Calculated properties

the 180° domain wall on (010) in polar orthorhombic (Pca21) Hf0.821Ti0.179O2, with the tetragonal pattern reversed and the polar layers in register, which is locally Pbca, one random arrangement of 168 sites
functional: r²SCAN on r²SCAN+rVV10 geometries
remark: not checked against measurements
domain-wall energy: 1 mJ/m²

180° wall with an (010) wall plane in the polar o-phase (Pca2_1) of HfO2, with the tetragonal pattern kept and the polar layers in register, strained across the polar axis by 0% along a and +1.5% along b
functional: GGA-PBEsol
remark: not checked against measurements
domain-wall energy: 357.1 mJ/m²
barrier for rigid one-step wall motion, O staying in its cation tetrahedron: 73.6 mJ/m²
change in polarization across the wall, with oxygen staying in its cation tetrahedron: 104.4 μC cm⁻²

180° wall with an (010) wall plane in the polar o-phase (Pca2_1) of Hf0.500Zr0.500O2, with the tetragonal pattern reversed and the polar layers in register, which is locally Pbca, one random arrangement of 168 sites
functional: PBEsol on r²SCAN+rVV10 geometries
remark: not checked against measurements
domain-wall energy: -24 mJ/m²

the 180° domain wall on (010) in polar orthorhombic (Pca21) ZrO2, with the tetragonal pattern reversed and the polar layers in register, which is locally Pbca, strained across the polar axis by +3% along a and 0% along b
functional: LDA on r²SCAN+rVV10 geometries
remark: not checked against measurements
domain-wall energy: -7 mJ/m²

180° polarization domain wall on (10-10) in wurtzite-structure Al0.667Ca0.167Hf0.167N, the zigzag inversion boundary IDB*, one random arrangement of 216 sites
functional: r²SCAN+rVV10
remark: not checked against measurements
domain-wall energy: 141 mJ/m²
mean areal energy barrier for flat-wall motion over one step: 379 mJ/m²